Within ωB97X-D3(BJ), the product-side complex on the gas-phase ligand-exchange pathway from In(CH3)3 + SiH2Cl2 to In(CH3)2Cl + SiH2ClCH3 (spin-zero state) is found to have a Si-C distance (bond that the reaction forms) of 1.85 Å and a Si-C Mayer bond order (bond that the reaction forms) of 1.15.